tetragonal tungsten silicide in I4/mmm, tetragonal, averaged over orientations, single crystal with fully diffuse surfaces; RPBE + a Boltzmann size-effect model (remark: not checked against measurements; its bulk resistivity comes from a calculation that missed its lab check); thin-film resistivity at 295 K (5 nm thick): 56.6 μΩ cm; thin-film resistivity at 295 K (10 nm thick): 36.4 μΩ cm; thin-film resistivity at 295 K (20 nm thick): 25.1 μΩ cm; thin-film resistivity at 295 K (50 nm thick): 17.5 μΩ cm
LuNi4B in P6/mmm, hexagonal, averaged over orientations, single crystal with fully diffuse surfaces; PBEsol + a Boltzmann size-effect model (remark: not checked against measurements; its bulk resistivity comes from a calculation that missed its lab check); thin-film resistivity at 295 K (5 nm thick): 39.3 μΩ cm; thin-film resistivity at 295 K (10 nm thick): 30.2 μΩ cm; thin-film resistivity at 295 K (20 nm thick): 25.3 μΩ cm; thin-film resistivity at 295 K (50 nm thick): 22.4 μΩ cm
ScNi2Si2 in I4/mmm, tetragonal, (111) top surface, current along [1-10], single crystal with fully diffuse surfaces; r2SCAN + a Boltzmann size-effect model (remark: not checked against measurements; its bulk resistivity comes from a calculation that missed its lab check); thin-film resistivity at 295 K (5 nm thick): 29.7 μΩ cm; thin-film resistivity at 295 K (10 nm thick): 25.3 μΩ cm; thin-film resistivity at 295 K (20 nm thick): 22.9 μΩ cm
CuAuSn in I4/mmm, (110) top surface, current along [1-10], single crystal with fully diffuse surfaces; r2SCAN + a Boltzmann size-effect model (remark: not checked against measurements; its bulk resistivity comes from a calculation that missed its lab check); thin-film resistivity at 295 K (5 nm thick): 17.3 μΩ cm; thin-film resistivity at 295 K (10 nm thick): 13.2 μΩ cm; thin-film resistivity at 295 K (20 nm thick): 11.1 μΩ cm
Ni5Al3 in Cmmm, orthorhombic, (100) top surface, current along [001], single crystal with fully diffuse surfaces, with the a axis shorter than b; r2SCAN + a Boltzmann size-effect model (remark: not checked against measurements; its bulk resistivity comes from a calculation that missed its lab check); thin-film resistivity at 295 K (5 nm thick): 22.2 μΩ cm; thin-film resistivity at 295 K (10 nm thick): 17.0 μΩ cm; thin-film resistivity at 295 K (20 nm thick): 14.0 μΩ cm
Ca2MgPt2 in Immm, (001) top surface, current in that plane and perpendicular to [100], single crystal with fully diffuse surfaces; r2SCAN + a Boltzmann size-effect model (remark: not checked against measurements; its bulk resistivity comes from a calculation that missed its lab check); thin-film resistivity at 295 K (5 nm thick): 14.4 μΩ cm; thin-film resistivity at 295 K (10 nm thick): 11.7 μΩ cm; thin-film resistivity at 295 K (20 nm thick): 10.1 μΩ cm
211 MAX phase vanadium aluminium carbide, (0001) top surface, current along [11-20], single crystal with fully diffuse surfaces; r2SCAN + a Boltzmann size-effect model (remark: not checked against measurements; its bulk resistivity comes from a calculation that missed its lab check); thin-film resistivity at 295 K (5 nm thick): 17.9 μΩ cm; thin-film resistivity at 295 K (10 nm thick): 15.8 μΩ cm; thin-film resistivity at 295 K (20 nm thick): 14.8 μΩ cm
S-phase Al2CuMg, averaged over orientations, single crystal with fully diffuse surfaces; r2SCAN + a Boltzmann size-effect model (remark: not checked against measurements; its bulk resistivity comes from a calculation that missed its lab check); thin-film resistivity at 295 K (5 nm thick): 18.2 μΩ cm; thin-film resistivity at 295 K (10 nm thick): 12.7 μΩ cm; thin-film resistivity at 295 K (20 nm thick): 9.67 μΩ cm; thin-film resistivity at 295 K (50 nm thick): 7.70 μΩ cm
Ti2AlC MAX phase, (10-10) top surface, current along [-12-10], single crystal with fully diffuse surfaces; r2SCAN + a Boltzmann size-effect model (remark: not checked against measurements; its bulk resistivity comes from a calculation that missed its lab check); thin-film resistivity at 295 K (5 nm thick): 23.6 μΩ cm; thin-film resistivity at 295 K (10 nm thick): 15.9 μΩ cm; thin-film resistivity at 295 K (20 nm thick): 11.9 μΩ cm
Heusler ScCu2In, averaged over orientations, single crystal with fully diffuse surfaces; r2SCAN + SOC + a Boltzmann size-effect model (remark: not checked against measurements; its bulk resistivity comes from a calculation that missed its lab check); thin-film resistivity at 295 K (5 nm thick): 27.9 μΩ cm; thin-film resistivity at 295 K (10 nm thick): 21.1 μΩ cm; thin-film resistivity at 295 K (20 nm thick): 17.5 μΩ cm; thin-film resistivity at 295 K (50 nm thick): 15.4 μΩ cm
Ta2Si (ditantalum silicide) in I4/mcm, tetragonal, averaged over orientations, single crystal with fully diffuse surfaces; RPBE + a Boltzmann size-effect model (remark: not checked against measurements; its bulk resistivity comes from a calculation that missed its lab check); thin-film resistivity at 295 K (5 nm thick): 58.0 μΩ cm; thin-film resistivity at 295 K (10 nm thick): 49.0 μΩ cm; thin-film resistivity at 295 K (20 nm thick): 44.6 μΩ cm; thin-film resistivity at 295 K (50 nm thick): 42.1 μΩ cm
Nb (columbium) in Im-3m, cubic, (110) top surface, current in that plane and perpendicular to [1-11], single crystal with fully diffuse surfaces; r2SCAN + a Boltzmann size-effect model (remark: the phonons aren't converged); thin-film resistivity at 295 K (5 nm thick): 23.5 μΩ cm; thin-film resistivity at 295 K (10 nm thick): 21.5 μΩ cm; thin-film resistivity at 295 K (20 nm thick): 20.5 μΩ cm